Calculated properties

The recoil ejection of TiH from the surface of initially bare TiN(100), then modified (added H: 8.4 per nm²) (kick along the outward normal to the group TiH as a whole, which has 4 Ti-N and 1 Ti-H bonds to the surface and whose Ti lies 2.78 Å below the highest atom, 0.71 nm² cell at 0 K, one trajectory after a recoil of 8.8 eV) was studied in r²SCAN molecular dynamics, where its change in TiH height from 0 to 8.8 fs equals 0.510 Å, its change in TiH height from 0 to 19.1 fs equals 1.05 Å, its change in TiH height from 0 to 29.49 fs equals 1.52 Å, its change in TiH height from 0 to 42.99 fs equals 2.02 Å, its change in TiH height from 0 to 60.99 fs equals 2.54 Å and its change in TiH height from 0 to 81.99 fs equals 3.02 Å.